Computed values

## La5FeAg2, film, in (010) orientation,, ~12 Å thick, indexed on the ordered crystal's axes
HSE12s results
work function: 3.0 eV

## trigonal MoP [P3m1], magnesium substituting for molybdenum, substitution level 1/18
r2SCAN+SOC results
near-Fermi-level density of states (DOS, window half-width ≈ 0.4 eV): 0.377 states/eV per atom